Within DFT (PBEsol), Fe2GeO5 (space group Cmcm) is found to have a net magnetic moment μ of 0.97 μB/atom.